Calculated properties

TiMoS4 (titanium molybdenum sulfide) [R3m], -2.4% uniaxial strain along [1-100] | r2SCAN+SOC | near-Fermi-level density of states (DOS, window half-width ≈ 0.2 eV) 0.227 states/eV per atom